Simulation summary

According to SOGGA, the Nᵢ⁰ defect in P1 S1 Zr1 in C2/m (30-atom cell, from the pure elements) (remark: doubtful: it includes the strain energy of another functional's geometry) has a ΔE_f of 0.06 eV.

At the r2SCAN+SOC level, the V_Si⁰ defect (site 6 of 7) in Ge1 Si7 Ti3 W1 in P2 (36-atom cell, from the pure elements) (remark: doubtful: it includes the strain energy of another functional's geometry) shows a ΔE_f of 2.11 eV.

According to GGA-PBEsol, the (100) facet of Ag1 Ba1 F1 Se1 in P4/nmm (4.3 Å film) has an electron affinity of 2.98 eV.

At the BEEF-vdW level, Si substituting for C (site 2 of 2) in Ti3MoC3 in Cmcm (1 in 12) shows a density of states within about 0.4 eV of the Fermi energy of 0.432 states/eV per atom.